DFT results

amorphous indium gallium zinc oxide (In:Ga:Zn = 1:3:6 in atomic ratio) with interstitial oxygen, at the position where it settles into a peroxide moiety at charge 0, one O threefold coordinated by Zn at 1.92, 1.95 and 2.24 Å, the other twofold at 1.98 and 2.10 Å
functional: DD-PBE0
remark: a learned potential made the glass; not checked against measurements, and a related check on crystals missed; one site in one model; includes a lasting rearrangement of the glass
trap depth E_c − E_t (0/-2): 1.53 eV
trap level E_t − E_v (0/-2): 2.41 eV

polar o-Hf0.5Zr0.5O2 with 12.5% of the cations replaced by Ti, (001) growth plane, +2% biaxial strain, disorder represented by a single quasi-random Hf14Zr14Ti4O64 supercell
functional: HSE06 on r²SCAN+rVV10 geometries
remark: not checked against measurements
computed bandgap (counting any defect levels): 4.66 eV

loss of one H atom from adsorbed N2H4 to the Rh(111) surface, leaving NH2NH* and H*, at a NH precoverage of 7.9 per nm², supercell area of 1.01 nm²
functional: optB88-vdW//rev-vdW-DF2
remark: not checked against measurements; the layer rearranges into a higher form than its reference, and a lower one may exist
surface reaction energy ΔE, each adsorbate in its own cell: 0.84 eV

Cl-terminated Si(001)-(2×1) under −3.0% biaxial strain, reaction GeH4(g) + Cl* → H* + GeH3Cl(g) (exchange with a surface group; the two bonds swap partners) at a surface Si atom, 2.22 nm² supercell
functional: transition-state theory on rev-vdW-DF2//r²SCAN+rVV10
remark: not checked against measurements
lg(r/s⁻¹) per free surface site, gas → TS, 1 Torr, 400 °C: -8.7
lg(r/s⁻¹) per free surface site, gas → TS, 1 Torr, 600 °C: -6.0
lg(r/s⁻¹) per free surface site, gas → TS, 1 Torr, 800 °C: -4.2
lg(r/s⁻¹) per free surface site, gas → TS, 1 Torr, 1000 °C: -3.0

formation of H* and O* from OH* on the Si-terminated IrSi(011) slab (bulk lattice parameters b < a < c)
functional: r²SCAN+rVV10//rev-vdW-DF2
remark: not checked against measurements
surface reaction energy ΔE, each adsorbate in its own cell: 1.05 eV

clean RuAl(110), N atom (bonded to 2 H and C, and to Ru of the surface) of intact adsorbed aniline, coverage = 1.00/nm2
functional: PBEsol ΔSCF on r²SCAN+rVV10 geometries
remark: not checked against measurements
core-level N 1s binding-energy shift (relative to N bonded to 2 H and C in gaseous aniline, after adding the adsorbate-free surface's work function): -0.06 eV

HfO2(s) (P21/c), etch reaction HfO2(s) + 4 Hhfac(g) → Hf(hfac)4(g) + 2 H2O(g)
functional: r²SCAN+rVV10
energy change of the overall reaction per etched atom: -0.71 eV

(Al, H) co-doped rutile TiO2 (1 Ti-site Al and 1 interstitial H in 8 f.u.), (001) film at a biaxial strain of 0%, lowest-energy atomic arrangement found, space group P1, ideal rutile basis with a ≤ b
functional: PBEsol
remark: not checked against measurements; undoped rutile TiO2 comes out much too soft; includes local shifts around the defects
average polar displacement of Ti along a: 0.046 Å
polar displacement parallel to b averaged over titanium sites: 0.004 Å
average polar displacement of Ti along c: 0.053 Å
point-charge polarization with formal ionic charges: 11.9 μC/cm²

In1 P1 (No. 216), constant hydrostatic P = 8 GPa, tension ∥ [100], other σ_ij relaxed, σ and ε referenced to the state under P alone
functional: PBEsol
true stress at 15% tensile strain: 11.4 GPa
true stress at 17.5% tensile strain: 13.8 GPa

gas-phase proton-transfer reaction BCl3 + H2O2 → BCl2OOH + HCl
functional: transition-state theory with Eckart tunneling on ωB97M-V//ωB97X-D3(BJ)
remark: this method missed its lab check on rates
decadic logarithm of the reaction rate constant in cm³ per molecule per second at 100 °C in the high-pressure limit: -20.7
decadic logarithm of the reaction rate constant in cm³ per molecule per second at 200 °C in the high-pressure limit: -19.3
decadic logarithm of the reaction rate constant in cm³ per molecule per second at 300 °C in the high-pressure limit: -18.3
decadic logarithm of the reaction rate constant in cm³ per molecule per second at 400 °C in the high-pressure limit: -17.6

bare cobalt(0001), reaction MoO2Cl2 → MoOCl2* + O* at a full inhibitor layer of butanethiol (bound by BuSH → C4H9S* + ½ H2; 6.1 per nm²), surface cell area 1.47 nm²
functional: rev-vdW-DF2//r²SCAN+rVV10
remark: not checked against measurements; the inhibitors move aside, over an unknown barrier
ΔE_rxn (separated reactants → adsorbed products): 1.06 eV

α-GaN, palladium incorporated on the gallium sublattice
functional: r2SCAN
shortest Pd–N separation, defect charge -1: 2.14 Å
palladium displacement from the lattice site in the -1 charge state: 0.20 Å
shortest Pd–N separation, defect charge -2: 2.12 Å
palladium displacement from the lattice site in the -2 charge state: 0.43 Å

amorphous gallium-zinc oxide (1:2 Ga:Zn), Ga atom (bonded to 5 O; 3.94 Å from the defect) at an O vacancy (charge +2; the missing O was bonded to 4 Zn; nearest metals Zn at 2.2 Å, Zn at 2.6 Å, Zn at 3.0 Å, Ga at 3.1 Å and Zn at 3.2 Å)
functional: r2SCAN
remark: such values missed their lab check; a learned potential made the glass
C_Q(⁷¹Ga): -13.4 MHz
quadrupole asymmetry parameter η: 0.42

clean AlN(10-10), C atom (bonded to 2 C and O) of intact adsorbed acetylacetone (enol), coverage = 1.08/nm2
functional: r²SCAN ΔSCF on r²SCAN+rVV10 geometries
remark: not checked against measurements; at best metastable, as a reacted form is lower
ΔE_b(C 1s) relative to the C site in an isolated Hacac molecule bonded to O and 2 C (non-H neighbors at 1.25, 1.43 and 1.50 Å): -1.88 eV
initial-state part of the C 1s shift (relative to C bonded to O and 2 C in gaseous Hacac, 1.25, 1.43 and 1.50 Å from its heavy neighbours): -0.43 eV
final-state (screening) part of the C 1s shift (relative to C bonded to O and 2 C in gaseous Hacac, 1.25, 1.43 and 1.50 Å from its heavy neighbours): -1.45 eV

Ru(0001) under a methylated silica monolayer that faces it with 4 hydroxyl groups per Si8O12 cell, simplified model of a low-permittivity dielectric
functional: r²SCAN+rVV10
remark: an idealized interface
shortest ruthenium-hydrogen distance: 2.42 Å
shortest ruthenium-oxygen distance: 2.24 Å
shortest ruthenium-silicon distance: 3.62 Å
work function including the monolayer's own dipole: 3.26 eV
Bader charge of the monolayer per cell: -0.20 e

LiF (100) surface, ligand transfer F* + AlCl(CH3)2 → CH3* + AlFCl(CH3), which hands CH3 to a top Li atom (originally bonded to 5 F), 1.18 nm² supercell
functional: r²SCAN+rVV10
remark: this method missed its lab check on barriers; a higher saddle may lie on the way; a lower path may exist
intrinsic activation energy (relative to the adsorbed reactant): 2.08 eV
transition-state energy relative to the separated reactants: 0.63 eV
reverse activation energy from the adsorbed products: 0.66 eV
effective barrier including desorption, defined as the largest rise from any state to a later state: 3.09 eV